Within PBEsol ΔSCF on r²SCAN+rVV10 geometries, a surface Cu atom (bonded to 9 Cu, and to O of the adsorbate; 0.1 Å above the adsorbate-free surface's top heavy atom; one of 3 alike) beside intact adsorbed Ti(OiPr)4 on bare Cu(111) (coverage 0.67 per nm²) (remark: its lab check passed, but had no case like this) is found to have a core-level Cu 2p3/2 binding energy (from the Fermi level, calibrated to one measured line) of 932.53 eV and a core-level Cu 2p3/2 binding-energy shift (relative to the substrate's own line) of -0.28 eV.